DFT results

Calculations on neutral V_O (site 1 of 3) in GeSi₂O₆ (C2, #5) (36 atoms/cell) with DFT-PBEsol yield an average displacement of first-nearest-neighbor atoms away from the defect site of -0.314 angstrom and a maximum host-atom displacement Δr_max of 0.505 angstrom.

Calculations on the (010) surface of TlGaAlP3 (Imm2) (8.0 Å film) with DFT-PBE yield an E_vac − E_CBM of 4.05 eV.